{"compound": "KTeS₃", "space_group": "P1̄", "method": "r²SCAN", "formation energy [eV per atom]": -0.51}
{"compound": "Mg₂CdZn₂S₅", "space_group": "I4̄m2", "method": "r²SCAN", "remark": "no self-trapped carrier was found", "hole self-trapping energy [eV]": 0.00}
{"compound": "BiCd₂AlO₆", "space_group": "P2₁/c", "method": "r2SCAN+rVV10", "density [g/cm³]": 8.10, "energy above competing phases [meV/atom]": 27, "cohesive energy [eV/atom]": 4.31}
{"compound": "SrBe8Cd7Sn16P32", "space_group": "P-4", "system": "(110) surface", "method": "r²SCAN", "surface energy [J/m²]": 0.74}
{"compound": "Pd2Au", "space_group": "C2/c", "system": "(001) surface", "method": "r²SCAN", "adsorption energy of OH by r2SCAN [eV]": 0.72, "adsorption energy of OOH by r2SCAN [eV]": 3.85, "adsorption energy of OH less that of OOH by r2SCAN [eV]": -3.135}
{"compound": "ZrGe₂O₆", "space_group": "C2/c", "method": "G0W0 with spin-orbit coupling", "theoretical band gap [eV]": 7.07}
{"compound": "cinnabar-type mercury selenide", "method": "r²SCAN", "formation energy [eV per atom]": -0.26, "measured": "HgSe (F-43m): formation enthalpy -10.4 kcal/mol (298 K)"}
{"compound": "scheelite-type yttrium arsenate", "method": "HSE06", "mass that the first step gives off as O2 [%]": 17.6}
{"compound": "8H-silicon carbide", "system": "Fe_Si center", "method": "the study of a defect (r2SCAN, along one configuration coordinate)", "width of the defect's emission band at half its height, at 300 K [eV]": 0.34, "defect's Huang-Rhys factor": 2.3}
{"compound": "Y₁₈Cu₆SnSi₅S₄₂ (112̄0)", "space_group": "R3", "method": "r²SCAN", "surface energy [J/m²]": 0.67}
{"compound": "Co₃PdN", "space_group": "Pm3̄m", "method": "r²SCAN", "volume [Å³ per atom]": 10.9}
{"compound": "YGe₃", "space_group": "Cmcm", "method": "r2SCAN+rVV10", "formation energy [eV per atom]": -0.51}